Computed values

According to PBEsol, cubic VMn [Pm-3m] has a bulk elastic modulus of 266 GPa.